Relaxed structures from a DFT study of atomic Cu adsorbed on Al-terminated θ-CuAl2(001) precovered with 6.2 C2H5 per nm²

They can include metastable forms and reference structures, such as a clean host or a free molecule. Learned potentials proposed many of the starting structures, and made any amorphous part.

A slab (Al64C18Cu25H45), relaxed in rev-vdW-DF2 with the first 48 atoms held:
152
Lattice="12.0884 0 0 0 12.0884 0 0 0 25" pbc="T T F"
Al 3.979 0.957 6
Al 10.023 0.957 6
Al 0.957 2.065 6
Al 7.001 2.065 6
Al 5.088 3.979 6
Al 11.132 3.979 6
Al 2.065 5.088 6
Al 8.11 5.088 6
Al 3.979 7.001 6
Al 10.023 7.001 6
Al 0.957 8.11 6
Al 7.001 8.11 6
Al 5.088 10.023 6
Al 11.132 10.023 6
Al 2.065 11.132 6
Al 8.11 11.132 6
Cu 0 0 7.218
Cu 6.044 0 7.218
Cu 3.022 3.022 7.218
Cu 9.066 3.022 7.218
Cu 0 6.044 7.218
Cu 6.044 6.044 7.218
Cu 3.022 9.066 7.218
Cu 9.066 9.066 7.218
Al 2.065 0.957 8.435
Al 8.11 0.957 8.435
Al 5.088 2.065 8.435
Al 11.132 2.065 8.435
Al 0.957 3.979 8.435
Al 7.001 3.979 8.435
Al 3.979 5.088 8.435
Al 10.023 5.088 8.435
Al 2.065 7.001 8.435
Al 8.11 7.001 8.435
Al 5.088 8.11 8.435
Al 11.132 8.11 8.435
Al 0.957 10.023 8.435
Al 7.001 10.023 8.435
Al 3.979 11.132 8.435
Al 10.023 11.132 8.435
Cu 0 0 9.653
Cu 6.044 0 9.653
Cu 3.022 3.022 9.653
Cu 9.066 3.022 9.653
Cu 0 6.044 9.653
Cu 6.044 6.044 9.653
Cu 3.022 9.066 9.653
Cu 9.066 9.066 9.653
Al 0.925 2.145 10.594
Al 2.152 5.189 10.683
Al 8.126 11.126 10.735
Al 3.903 0.902 10.785
Al 10.044 0.978 10.837
Al 5.155 3.936 10.827
Al 11.063 4.07 10.821
Al 8.08 4.983 10.836
Al 9.993 6.932 10.755
Al 6.95 8.115 10.809
Al 11.123 10.03 10.827
Al 7.021 2.055 10.903
Al 4.066 7.099 10.921
Al 1.007 8.13 10.854
Al 5.035 10.053 10.855
Al 1.972 11.069 10.995
Cu 3.093 3.011 12.045
Cu 12.086 6.088 12.11
Cu 9.071 8.989 12.09
Cu 5.905 0.032 12.152
Cu 6.091 5.99 12.151
Cu 9.148 2.909 12.258
Cu 3.028 9.059 12.28
Cu 11.875 11.982 12.293
Cu 11.715 2.493 12.602
Al 3.833 5.217 12.942
Al 8.145 0.59 12.964
Al 1.814 1.044 13.004
Al 8.424 6.791 12.993
Al 11.328 8.263 12.96
Al 6.936 9.871 12.967
Al 1.245 4.227 13.142
Al 7.468 4.371 13.514
Al 5.03 7.885 13.533
Al 4.389 1.478 13.558
Al 10.359 4.751 13.615
Al 1.87 7.103 13.575
Al 1.134 10.144 13.649
Al 4.367 10.732 13.643
Al 10.051 10.619 13.689
Al 10.411 1.238 14.124
H 6.857 2.584 15.167
H 4.637 3.37 15.184
C 7.29 3.585 15.338
C 4.342 2.326 15.377
H 2.173 2.683 15.415
H 11.647 5.815 15.391
H 2.052 11.716 15.416
H 8.353 3.383 15.541
C 10.961 4.962 15.526
C 5.198 7.456 15.498
H 9.338 8.092 15.479
C 1.246 10.969 15.493
H 0.32 11.569 15.477
H 6.397 0.272 15.572
H 4.929 6.398 15.63
C 1.786 7.133 15.592
H 7.34 7.051 15.554
C 4.685 10.982 15.639
C 9.892 10.2 15.664
H 6.85 10.666 15.721
H 11.605 4.1 15.771
H 0.778 7.433 15.921
H 2.446 7.961 15.886
H 11.037 8.352 15.897
H 6.933 8.733 15.92
H 8.898 10.588 15.948
H 3.17 5.461 15.95
C 6.099 11.406 16.036
H 3.963 11.718 16.022
C 10.281 1.534 16.102
H 5.106 1.915 16.053
C 2.983 2.319 16.076
H 9.825 2.535 16.133
C 6.598 7.695 16.057
H 4.455 8.032 16.072
C 10.016 8.734 16.064
H 4.428 10.03 16.13
H 1.468 5.047 16.181
H 10.616 10.808 16.228
C 2.206 5.851 16.315
H 2.691 1.314 16.416
H 5.637 4.584 16.407
H 9.267 6.015 16.438
H 9.504 0.846 16.477
H 0.251 2.109 16.61
C 6.673 4.258 16.565
C 10.034 5.272 16.702
C 1.359 10.251 16.838
H 7.248 5.14 16.867
H 2.318 9.727 16.949
C 11.501 1.532 17.027
H 2.981 2.975 16.964
H 0.562 9.508 16.987
H 9.511 4.378 17.069
H 6.662 7.47 17.136
H 9.779 8.564 17.13
H 6.202 11.527 17.13
H 11.872 0.517 17.222
H 6.661 3.566 17.425
H 2.313 6.012 17.403
H 10.602 5.683 17.555
H 1.294 10.972 17.672
H 11.252 1.978 18.005

A slab (Al64C18Cu25H45), relaxed in rev-vdW-DF2 with the first 48 atoms held:
152
Lattice="12.0884 0 0 0 12.0884 0 0 0 25" pbc="T T F"
Al 3.979 0.957 6
Al 10.023 0.957 6
Al 0.957 2.065 6
Al 7.001 2.065 6
Al 5.088 3.979 6
Al 11.132 3.979 6
Al 2.065 5.088 6
Al 8.11 5.088 6
Al 3.979 7.001 6
Al 10.023 7.001 6
Al 0.957 8.11 6
Al 7.001 8.11 6
Al 5.088 10.023 6
Al 11.132 10.023 6
Al 2.065 11.132 6
Al 8.11 11.132 6
Cu 0 0 7.218
Cu 6.044 0 7.218
Cu 3.022 3.022 7.218
Cu 9.066 3.022 7.218
Cu 0 6.044 7.218
Cu 6.044 6.044 7.218
Cu 3.022 9.066 7.218
Cu 9.066 9.066 7.218
Al 2.065 0.957 8.435
Al 8.11 0.957 8.435
Al 5.088 2.065 8.435
Al 11.132 2.065 8.435
Al 0.957 3.979 8.435
Al 7.001 3.979 8.435
Al 3.979 5.088 8.435
Al 10.023 5.088 8.435
Al 2.065 7.001 8.435
Al 8.11 7.001 8.435
Al 5.088 8.11 8.435
Al 11.132 8.11 8.435
Al 0.957 10.023 8.435
Al 7.001 10.023 8.435
Al 3.979 11.132 8.435
Al 10.023 11.132 8.435
Cu 0 0 9.653
Cu 6.044 0 9.653
Cu 3.022 3.022 9.653
Cu 9.066 3.022 9.653
Cu 0 6.044 9.653
Cu 6.044 6.044 9.653
Cu 3.022 9.066 9.653
Cu 9.066 9.066 9.653
Al 6.98 8.146 10.633
Al 2.115 5.086 10.726
Al 3.988 0.892 10.776
Al 0.922 2.076 10.835
Al 5.101 3.998 10.841
Al 9.941 6.939 10.79
Al 4.017 7.045 10.836
Al 0.975 8.124 10.786
Al 11.169 10.017 10.762
Al 5.034 10.102 10.798
Al 8.156 11.19 10.781
Al 10.074 1.047 10.904
Al 7.063 2.049 10.877
Al 11.068 3.997 10.883
Al 2.051 11.039 10.857
Al 8.005 5.02 10.971
Cu 3.046 2.937 12.097
Cu 12.022 6.048 12.065
Cu 9.038 9.115 12.097
Cu 0.066 12.079 12.138
Cu 6.143 12.042 12.248
Cu 9.055 3.05 12.284
Cu 5.895 6.079 12.281
Cu 3.077 9.005 12.256
Cu 5.836 8.736 12.667
Al 2.098 6.715 12.927
Al 2.411 0.644 12.993
Al 5.33 2.235 12.983
Al 0.905 3.904 12.985
Al 8.158 6.983 12.971
Al 11.282 8.266 12.955
Al 9.959 11.29 12.973
Al 11.105 1.954 13.498
Al 10.24 5.025 13.542
Al 4.034 4.677 13.604
Al 1.116 10.173 13.56
Al 8.032 1.09 13.681
Al 7.167 4.262 13.703
Al 7.481 10.322 13.735
Al 4.349 10.794 13.659
Al 4.369 7.458 14.073
H 3.442 2.122 15.351
H 1.403 1.317 15.478
C 11.321 1.603 15.473
H 8.557 2.624 15.527
C 10.619 5.226 15.526
H 6.204 5.681 15.476
H 7.925 5.92 15.462
H 0.063 6.798 15.504
H 8.965 8.134 15.475
H 10.829 10.598 15.545
C 7.914 1.728 15.596
C 3.763 4.27 15.565
C 7.16 5.133 15.551
H 0.723 5.16 15.575
C 0.911 10.249 15.571
H 11.062 0.551 15.662
H 6.896 2.134 15.701
C 7.879 10.02 15.685
C 4.447 10.629 15.654
H 2.716 4.573 15.75
H 7.229 7.937 15.804
H 5.167 9.82 15.841
H 0.9 2.958 15.91
C 11.98 5.793 15.929
H 9.828 5.887 15.919
H 11.282 8.926 15.888
H 8.764 10.613 15.95
H 1.265 11.227 15.933
C 0.629 1.895 16.014
H 10.577 2.203 16.019
H 5.034 2.559 15.981
C 3.97 2.836 16.004
H 10.459 4.249 16.01
C 3.778 7.471 16.005
H 3.154 8.377 16.024
C 8.111 8.554 16.036
H 1.587 9.492 16.001
H 3.468 10.233 15.952
H 5.588 0.357 16.132
H 3.066 6.636 16.082
C 11.579 9.974 16.063
H 4.381 4.938 16.18
H 7.051 10.426 16.283
C 4.762 11.838 16.526
H 3.885 0.403 16.611
H 9.237 0.463 16.827
C 8.268 0.976 16.882
C 7.281 4.518 16.945
H 3.614 2.653 17.034
H 12.084 5.881 17.025
H 7.513 0.226 17.142
H 0.724 1.636 17.084
H 6.51 3.761 17.146
H 8.259 4.043 17.104
H 8.333 8.409 17.109
H 11.464 10.17 17.144
C 4.707 7.47 17.219
H 5.404 8.32 17.216
H 5.314 6.555 17.281
H 5.036 11.534 17.552
H 8.326 1.682 17.73
H 7.179 5.302 17.716
H 4.125 7.533 18.154

A slab (Al64C18Cu25H45), relaxed in rev-vdW-DF2 with the first 48 atoms held:
152
Lattice="12.0884 0 0 0 12.0884 0 0 0 25" pbc="T T F"
Al 3.979 0.957 6
Al 10.023 0.957 6
Al 0.957 2.065 6
Al 7.001 2.065 6
Al 5.088 3.979 6
Al 11.132 3.979 6
Al 2.065 5.088 6
Al 8.11 5.088 6
Al 3.979 7.001 6
Al 10.023 7.001 6
Al 0.957 8.11 6
Al 7.001 8.11 6
Al 5.088 10.023 6
Al 11.132 10.023 6
Al 2.065 11.132 6
Al 8.11 11.132 6
Cu 0 0 7.218
Cu 6.044 0 7.218
Cu 3.022 3.022 7.218
Cu 9.066 3.022 7.218
Cu 0 6.044 7.218
Cu 6.044 6.044 7.218
Cu 3.022 9.066 7.218
Cu 9.066 9.066 7.218
Al 2.065 0.957 8.435
Al 8.11 0.957 8.435
Al 5.088 2.065 8.435
Al 11.132 2.065 8.435
Al 0.957 3.979 8.435
Al 7.001 3.979 8.435
Al 3.979 5.088 8.435
Al 10.023 5.088 8.435
Al 2.065 7.001 8.435
Al 8.11 7.001 8.435
Al 5.088 8.11 8.435
Al 11.132 8.11 8.435
Al 0.957 10.023 8.435
Al 7.001 10.023 8.435
Al 3.979 11.132 8.435
Al 10.023 11.132 8.435
Cu 0 0 9.653
Cu 6.044 0 9.653
Cu 3.022 3.022 9.653
Cu 9.066 3.022 9.653
Cu 0 6.044 9.653
Cu 6.044 6.044 9.653
Cu 3.022 9.066 9.653
Cu 9.066 9.066 9.653
Al 0.936 2.131 10.609
Al 2.156 5.189 10.683
Al 9.998 6.935 10.746
Al 8.131 11.134 10.742
Al 3.903 0.897 10.779
Al 10.051 0.989 10.846
Al 5.154 3.934 10.822
Al 11.076 4.062 10.817
Al 8.083 4.982 10.84
Al 6.949 8.107 10.82
Al 5.038 10.046 10.846
Al 11.118 10.039 10.834
Al 7.021 2.058 10.899
Al 4.074 7.104 10.941
Al 1 8.136 10.855
Al 1.968 11.066 10.99
Cu 3.086 3.006 12.045
Cu 5.922 0.018 12.138
Cu 6.095 5.988 12.147
Cu 0.004 6.097 12.106
Cu 9.06 8.994 12.086
Cu 9.152 2.927 12.264
Cu 3.018 9.057 12.274
Cu 11.882 11.999 12.3
Cu 11.739 2.505 12.615
Al 3.849 5.205 12.941
Al 8.142 0.621 12.97
Al 1.874 0.994 13.005
Al 8.461 6.78 12.988
Al 11.318 8.271 12.969
Al 6.92 9.884 12.965
Al 1.262 4.246 13.154
Al 4.458 1.511 13.512
Al 7.469 4.382 13.541
Al 1.895 7.099 13.547
Al 10.393 4.751 13.625
Al 5.047 7.94 13.579
Al 4.296 10.777 13.596
Al 1.119 10.155 13.661
Al 10.015 10.627 13.688
Al 10.419 1.252 14.128
H 4.887 3.341 15.169
C 4.523 2.315 15.34
H 7.125 2.618 15.332
H 11.659 5.914 15.346
H 6.583 7.06 15.257
H 2.399 2.84 15.437
C 7.436 3.674 15.412
H 5.105 6.15 15.358
C 5.49 7.183 15.408
H 8.529 3.623 15.549
C 11.003 5.043 15.525
H 8.675 8.335 15.547
C 1.176 10.944 15.526
H 0.273 11.576 15.457
H 2.011 11.663 15.538
C 1.848 7.189 15.559
C 4.602 10.922 15.595
H 6.502 12.017 15.584
C 9.757 10.236 15.658
H 6.686 10.264 15.741
H 11.682 4.214 15.784
H 2.53 8.019 15.807
H 10.421 8.152 15.787
H 0.851 7.519 15.894
H 8.875 10.834 15.947
H 5.279 1.826 15.974
H 3.259 5.569 16.016
C 6.051 11.117 16.036
H 3.992 11.758 15.972
C 10.397 1.551 16.111
C 3.181 2.377 16.066
C 9.551 8.778 16.054
H 4.178 10.015 16.055
H 9.804 2.476 16.184
H 1.56 5.1 16.151
H 10.602 10.663 16.22
H 0.349 2.337 16.349
C 2.264 5.929 16.319
H 2.81 1.381 16.354
H 9.278 6.043 16.44
H 9.77 0.768 16.568
C 6.828 4.343 16.644
H 5.733 4.412 16.601
C 10.095 5.359 16.713
H 7.211 5.362 16.782
C 5.248 7.748 16.806
C 1.15 10.18 16.85
C 11.701 1.729 16.896
H 0.354 9.422 16.884
H 3.241 2.98 16.989
H 4.185 7.943 17.008
H 5.797 8.684 16.974
H 2.099 9.665 17.049
H 0.096 0.769 17.116
H 9.636 4.454 17.138
H 9.391 8.657 17.14
H 6.143 11.223 17.133
H 2.298 6.1 17.41
H 10.664 5.84 17.527
H 7.078 3.772 17.556
H 5.59 7.033 17.575
H 0.978 10.87 17.696
H 11.518 2.231 17.861

A slab (Al64C18Cu25H45), relaxed in rev-vdW-DF2 with the first 48 atoms held:
152
Lattice="12.0884 0 0 0 12.0884 0 0 0 25" pbc="T T F"
Al 3.979 0.957 6
Al 10.023 0.957 6
Al 0.957 2.065 6
Al 7.001 2.065 6
Al 5.088 3.979 6
Al 11.132 3.979 6
Al 2.065 5.088 6
Al 8.11 5.088 6
Al 3.979 7.001 6
Al 10.023 7.001 6
Al 0.957 8.11 6
Al 7.001 8.11 6
Al 5.088 10.023 6
Al 11.132 10.023 6
Al 2.065 11.132 6
Al 8.11 11.132 6
Cu 0 0 7.218
Cu 6.044 0 7.218
Cu 3.022 3.022 7.218
Cu 9.066 3.022 7.218
Cu 0 6.044 7.218
Cu 6.044 6.044 7.218
Cu 3.022 9.066 7.218
Cu 9.066 9.066 7.218
Al 2.065 0.957 8.435
Al 8.11 0.957 8.435
Al 5.088 2.065 8.435
Al 11.132 2.065 8.435
Al 0.957 3.979 8.435
Al 7.001 3.979 8.435
Al 3.979 5.088 8.435
Al 10.023 5.088 8.435
Al 2.065 7.001 8.435
Al 8.11 7.001 8.435
Al 5.088 8.11 8.435
Al 11.132 8.11 8.435
Al 0.957 10.023 8.435
Al 7.001 10.023 8.435
Al 3.979 11.132 8.435
Al 10.023 11.132 8.435
Cu 0 0 9.653
Cu 6.044 0 9.653
Cu 3.022 3.022 9.653
Cu 9.066 3.022 9.653
Cu 0 6.044 9.653
Cu 6.044 6.044 9.653
Cu 3.022 9.066 9.653
Cu 9.066 9.066 9.653
Al 0.94 2.118 10.624
Al 2.145 5.18 10.687
Al 9.993 6.935 10.747
Al 8.122 11.13 10.74
Al 3.916 0.91 10.788
Al 10.055 0.974 10.835
Al 5.144 3.928 10.837
Al 11.089 4.048 10.814
Al 8.091 4.99 10.826
Al 0.996 8.138 10.845
Al 6.94 8.12 10.799
Al 11.119 10.046 10.831
Al 7.026 2.065 10.906
Al 4.055 7.096 10.918
Al 5.031 10.059 10.868
Al 1.979 11.061 10.959
Cu 3.05 3.009 12.056
Cu 12.082 6.102 12.107
Cu 9.059 9.008 12.086
Cu 5.934 0.04 12.151
Cu 9.179 2.915 12.246
Cu 6.076 5.979 12.15
Cu 3.027 9.065 12.271
Cu 11.906 12.007 12.295
Cu 11.787 2.503 12.66
Al 3.83 5.218 12.942
Al 11.313 8.274 12.949
Al 8.168 0.606 12.962
Al 1.959 0.902 12.966
Al 8.403 6.81 12.962
Al 6.901 9.857 12.97
Al 1.265 4.282 13.189
Al 4.474 1.57 13.543
Al 7.51 4.371 13.499
Al 1.871 7.147 13.548
Al 5.015 7.901 13.542
Al 1.13 10.145 13.647
Al 4.28 10.834 13.615
Al 10.539 4.594 13.66
Al 10.053 10.615 13.69
Al 10.452 1.211 14.126
H 6.946 2.601 15.206
H 4.703 3.444 15.235
C 7.429 3.585 15.33
H 11.137 6.23 15.348
C 4.417 2.388 15.385
H 2.23 2.655 15.404
H 2.034 11.713 15.443
H 8.497 3.347 15.454
C 10.485 5.358 15.533
C 5.11 7.41 15.501
H 9.232 8.144 15.505
C 1.244 10.947 15.502
H 0.307 11.53 15.497
H 6.382 0.263 15.591
H 9.474 5.789 15.63
H 4.865 6.339 15.582
C 1.674 7.086 15.554
H 7.271 7.108 15.602
H 6.848 10.653 15.585
C 4.681 10.959 15.608
C 9.846 10.238 15.669
H 1.359 4.926 15.755
H 0.653 7.395 15.827
H 8.866 10.675 15.929
H 3.036 5.43 16.006
H 2.337 7.854 15.974
H 10.922 8.369 15.974
C 6.105 11.361 15.988
H 3.971 11.677 16.047
C 10.278 1.453 16.107
H 5.18 1.961 16.052
C 3.05 2.325 16.069
H 9.939 2.497 16.148
C 6.479 7.669 16.128
H 4.328 7.945 16.061
H 6.758 8.731 16.089
C 9.908 8.778 16.1
H 4.435 9.985 16.059
C 1.991 5.73 16.178
H 10.586 10.825 16.231
H 9.408 0.851 16.422
H 2.801 1.307 16.401
H 5.915 4.681 16.502
C 6.94 4.294 16.591
H 0.286 1.726 16.719
H 11.741 4.028 16.77
H 7.588 5.146 16.842
C 1.369 10.201 16.829
C 10.881 4.705 16.859
H 2.334 9.684 16.922
H 3.013 2.974 16.962
H 0.579 9.45 16.966
C 11.437 1.283 17.091
H 6.25 11.391 17.083
H 6.517 7.358 17.186
H 9.631 8.638 17.16
H 11.641 0.227 17.311
H 10.051 4.124 17.287
H 1.815 5.715 17.268
H 6.952 3.61 17.457
H 11.147 5.473 17.605
H 1.305 10.904 17.678
H 11.206 1.77 18.054

A slab (Al64C18Cu25H45), relaxed in rev-vdW-DF2 with the first 48 atoms held:
152
Lattice="12.0884 0 0 0 12.0884 0 0 0 25" pbc="T T F"
Al 3.979 0.957 6
Al 10.023 0.957 6
Al 0.957 2.065 6
Al 7.001 2.065 6
Al 5.088 3.979 6
Al 11.132 3.979 6
Al 2.065 5.088 6
Al 8.11 5.088 6
Al 3.979 7.001 6
Al 10.023 7.001 6
Al 0.957 8.11 6
Al 7.001 8.11 6
Al 5.088 10.023 6
Al 11.132 10.023 6
Al 2.065 11.132 6
Al 8.11 11.132 6
Cu 0 0 7.218
Cu 6.044 0 7.218
Cu 3.022 3.022 7.218
Cu 9.066 3.022 7.218
Cu 0 6.044 7.218
Cu 6.044 6.044 7.218
Cu 3.022 9.066 7.218
Cu 9.066 9.066 7.218
Al 2.065 0.957 8.435
Al 8.11 0.957 8.435
Al 5.088 2.065 8.435
Al 11.132 2.065 8.435
Al 0.957 3.979 8.435
Al 7.001 3.979 8.435
Al 3.979 5.088 8.435
Al 10.023 5.088 8.435
Al 2.065 7.001 8.435
Al 8.11 7.001 8.435
Al 5.088 8.11 8.435
Al 11.132 8.11 8.435
Al 0.957 10.023 8.435
Al 7.001 10.023 8.435
Al 3.979 11.132 8.435
Al 10.023 11.132 8.435
Cu 0 0 9.653
Cu 6.044 0 9.653
Cu 3.022 3.022 9.653
Cu 9.066 3.022 9.653
Cu 0 6.044 9.653
Cu 6.044 6.044 9.653
Cu 3.022 9.066 9.653
Cu 9.066 9.066 9.653
Al 11.13 3.989 10.591
Al 6.943 2.08 10.738
Al 9.972 0.888 10.762
Al 0.998 2.048 10.754
Al 2.066 5.034 10.813
Al 8.159 5.11 10.826
Al 3.988 6.957 10.786
Al 0.899 8.129 10.799
Al 5.11 9.987 10.802
Al 2.101 11.168 10.794
Al 4.018 1.003 10.886
Al 5.054 4.011 10.855
Al 7.094 8.059 10.901
Al 11.087 10.073 10.875
Al 8.044 11.01 10.906
Al 10.097 7.025 10.986
Cu 9.114 2.902 12.117
Cu 6.088 6.019 12.122
Cu 3.037 9.046 12.088
Cu 11.992 0.137 12.237
Cu 3.064 3.051 12.239
Cu 0.074 5.915 12.151
Cu 5.944 11.988 12.184
Cu 9.111 9.018 12.259
Cu 11.806 3.004 12.626
Al 8.108 0.748 12.938
Al 2.209 0.789 13.025
Al 6.859 3.717 12.97
Al 10.006 5.005 13.046
Al 2.285 6.864 12.971
Al 5.288 8.257 12.987
Al 0.87 9.891 12.972
Al 8.09 6.907 13.501
Al 4.936 1.754 13.63
Al 4.263 4.957 13.591
Al 11.14 7.89 13.596
Al 7.183 10.111 13.646
Al 4.031 10.812 13.597
Al 10.309 10.789 13.597
Al 1.463 4.418 13.793
Al 10.427 1.491 13.924
H 5.494 6.249 15.244
H 0.479 6.825 15.286
H 10.975 6.121 15.391
C 11.501 7.092 15.438
H 6.327 11.586 15.382
H 0.822 2.738 15.513
C 4.947 5.311 15.454
C 7.896 7.359 15.458
H 2.63 8.562 15.483
C 7.226 10.956 15.492
H 8.062 11.677 15.498
C 4.786 1.81 15.645
H 8.659 3.42 15.62
H 6.901 7.812 15.6
H 8.61 8.191 15.594
C 3.749 10.45 15.571
C 10.649 10.668 15.589
C 1.375 3.682 15.669
H 10.304 4.058 15.654
H 5.734 4.571 15.664
H 0.707 10.246 15.68
H 0.324 11.973 15.721
H 4.103 2.665 15.783
H 2.418 3.368 15.84
H 4.365 8.357 15.778
H 2.876 11.076 15.833
C 10.193 1.888 15.88
H 10.361 9.653 15.898
H 4.238 0.936 16.029
H 6.708 2.812 15.989
C 3.499 9.006 16.001
C 9.644 3.292 16.095
H 4.593 10.864 16.141
C 12.066 10.983 16.063
H 9.935 11.334 16.092
H 9.49 1.154 16.307
H 11.148 1.753 16.415
H 7.452 5.45 16.442
C 6.057 2.059 16.462
H 9.159 5.91 16.503
H 3.216 6.165 16.485
C 8.136 6.304 16.538
H 6.664 1.151 16.577
C 4.078 5.512 16.69
H 11.859 4.606 16.842
C 11.35 7.674 16.843
C 7.171 10.24 16.842
C 0.844 4.397 16.91
H 6.362 9.497 16.891
H 12.002 8.543 17
H 3.687 4.562 17.082
H 1.348 5.356 17.086
H 10.319 7.981 17.071
H 3.307 8.922 17.086
H 8.11 9.717 17.073
H 9.526 3.544 17.164
H 0.061 10.971 17.164
H 5.822 2.429 17.475
H 4.655 5.984 17.506
H 7.985 6.728 17.547
H 11.628 6.921 17.599
H 6.996 10.965 17.657
H 0.997 3.778 17.811

A slab (Al64C18Cu24H45), relaxed in rev-vdW-DF2 with the first 48 atoms held:
151
Lattice="12.0884 0 0 0 12.0884 0 0 0 25" pbc="T T F"
Al 3.979 0.957 6
Al 10.023 0.957 6
Al 0.957 2.065 6
Al 7.001 2.065 6
Al 5.088 3.979 6
Al 11.132 3.979 6
Al 2.065 5.088 6
Al 8.11 5.088 6
Al 3.979 7.001 6
Al 10.023 7.001 6
Al 0.957 8.11 6
Al 7.001 8.11 6
Al 5.088 10.023 6
Al 11.132 10.023 6
Al 2.065 11.132 6
Al 8.11 11.132 6
Cu 0 0 7.218
Cu 6.044 0 7.218
Cu 3.022 3.022 7.218
Cu 9.066 3.022 7.218
Cu 0 6.044 7.218
Cu 6.044 6.044 7.218
Cu 3.022 9.066 7.218
Cu 9.066 9.066 7.218
Al 2.065 0.957 8.435
Al 8.11 0.957 8.435
Al 5.088 2.065 8.435
Al 11.132 2.065 8.435
Al 0.957 3.979 8.435
Al 7.001 3.979 8.435
Al 3.979 5.088 8.435
Al 10.023 5.088 8.435
Al 2.065 7.001 8.435
Al 8.11 7.001 8.435
Al 5.088 8.11 8.435
Al 11.132 8.11 8.435
Al 0.957 10.023 8.435
Al 7.001 10.023 8.435
Al 3.979 11.132 8.435
Al 10.023 11.132 8.435
Cu 0 0 9.653
Cu 6.044 0 9.653
Cu 3.022 3.022 9.653
Cu 9.066 3.022 9.653
Cu 0 6.044 9.653
Cu 6.044 6.044 9.653
Cu 3.022 9.066 9.653
Cu 9.066 9.066 9.653
Al 0.892 2.089 10.726
Al 3.961 0.925 10.774
Al 11.08 4.014 10.845
Al 8.073 5.021 10.831
Al 2.089 5.132 10.774
Al 10 6.941 10.785
Al 6.949 8.125 10.768
Al 11.161 10.002 10.811
Al 8.158 11.165 10.77
Al 10.083 1.003 10.866
Al 7.012 2.075 10.899
Al 5.103 3.937 10.853
Al 4.026 7.06 10.896
Al 1.028 8.082 10.867
Al 5.051 10.059 10.867
Al 2.034 11.058 10.885
Cu 2.99 3 12.073
Cu 0.013 6.021 12.12
Cu 6.049 6 12.133
Cu 9.111 9.059 12.088
Cu 6.036 0.037 12.154
Cu 9.12 3.024 12.201
Cu 12.028 11.994 12.19
Cu 3.063 9.076 12.261
Al 2.098 0.784 12.937
Al 8.319 0.719 12.985
Al 0.753 3.709 12.968
Al 3.772 5.207 12.96
Al 8.27 6.934 12.993
Al 11.334 8.255 12.964
Al 6.919 9.827 12.954
Al 4.563 1.591 13.481
Al 7.441 4.435 13.523
Al 10.226 4.999 13.56
Al 1.871 7.113 13.551
Al 5.001 7.876 13.55
Al 1.159 10.113 13.642
Al 10.147 10.82 13.61
Al 4.323 10.861 13.618
Al 10.98 1.751 13.661
H 6.982 2.631 15.204
H 4.76 3.424 15.178
C 4.457 2.374 15.322
H 2.302 2.766 15.307
H 11.505 6.113 15.29
C 7.354 3.658 15.363
C 10.895 5.207 15.448
H 9.272 8.317 15.43
H 0.391 11.579 15.44
H 2.127 11.649 15.433
H 8.431 3.522 15.547
C 5.175 7.454 15.518
H 6.906 10.659 15.546
C 1.288 10.939 15.487
H 6.451 0.269 15.603
H 11.626 4.403 15.624
H 4.91 6.394 15.645
C 1.787 7.121 15.567
H 7.329 7.094 15.574
C 9.965 10.388 15.581
C 4.737 10.983 15.607
C 10.6 1.756 15.652
H 9.97 2.657 15.717
H 10.995 8.471 15.805
H 9.927 0.921 15.903
H 3.12 5.397 15.853
H 0.792 7.441 15.913
H 2.471 7.93 15.861
H 8.988 10.826 15.854
H 5.201 1.931 16.001
C 3.076 2.345 15.971
H 6.877 8.752 15.997
C 10.004 8.919 15.992
C 6.171 11.36 15.978
H 4.048 11.724 16.041
H 1.414 5.045 16.144
C 6.567 7.703 16.092
H 4.426 8.022 16.09
H 4.469 10.021 16.071
H 2.756 1.326 16.234
H 10.712 10.959 16.153
C 2.187 5.818 16.261
H 0.332 2.686 16.454
H 5.679 4.598 16.461
H 9.224 6.127 16.527
C 6.724 4.292 16.604
C 11.716 1.875 16.692
C 10.036 5.405 16.694
H 0.224 0.956 16.778
C 1.336 10.225 16.837
H 3.055 2.94 16.901
H 7.28 5.181 16.921
H 9.581 4.467 17.042
H 0.531 9.487 16.957
H 2.288 9.697 16.99
H 9.784 8.775 17.065
H 6.333 11.359 17.07
H 6.628 7.439 17.163
H 2.345 5.962 17.345
H 6.734 3.583 17.45
H 10.645 5.793 17.53
H 11.302 2.089 17.692
H 1.238 10.951 17.663
